| formula | symmetry | system | method | remark | result |
|---|---|---|---|---|---|
| SnAsTe₃ | - | nanosheet | HISS | - | density of states within about 0.4 eV of the Fermi energy 0.341 states/eV per atom |
| Sc₂Ni₄GaGe₃ | P-4m2 | - | rVV10 | - | density of states within about 0.4 eV of the Fermi energy 0.621 states/eV per atom |
| BaPdSi | P2₁3 | Ga_Si, 1/8 substitution | vdW-DF3-opt1 | - | density of states within about 0.4 eV of the Fermi energy 0.423 states/eV per atom |
| Cu3Au-type TiPt₃ | - | Mg_Ti, 1/8 substitution | r²SCAN+SOC | doubtful | density of states within about 0.4 eV of the Fermi energy 0.394 states/eV per atom |
| IrCuIn4 | Fmmm | Ni substituting for Cu, 1 in 4 | PBEsol | - | density of states within about 0.4 eV of the Fermi energy 0.492 states/eV per atom |
| K₂LiNiF₆ | Fm-3m | - | PBEsol | doubtful: the cell's symmetry or starting geometry may have kept it from a lower structure | density of states within about 0.4 eV of the Fermi energy 0.271 states/eV per atom; spin polarization P close to the Fermi level 91.32 % |
| RuPt₁₂Pd₃ | P4/mmm | Cu_Pt (site 3 of 5), 1/24 substitution | AM05 | - | density of states within about 0.4 eV of the Fermi energy 1.428 states/eV per atom |
| Pt₃In₂ | P6₃/mmc | Mg_In (site 1 of 3), 1/16 substitution | PBEsol | - | density of states within about 0.4 eV of the Fermi energy 0.267 states/eV per atom |
| LaCdGa2Al4 | P4/mmm | - | LDA | - | density of states within about 0.4 eV of the Fermi energy 0.380 states/eV per atom |
| V₃B₂ | P4/mbm | Ag_V (6-fold site), 1/18 substitution | r²SCAN | - | density of states within about 0.4 eV of the Fermi energy 0.417 states/eV per atom |
| Au2CuAlTe4 | I-42m | Ag substituting for Cu, 1 in 4 | PBEsol+D3 | - | density of states within about 0.4 eV of the Fermi energy 0.512 states/eV per atom |
| NiCuSn₂ | P-3m1 | Pb_Sn, 1/18 substitution | HSE06 | - | density of states within about 0.4 eV of the Fermi energy 0.313 states/eV per atom |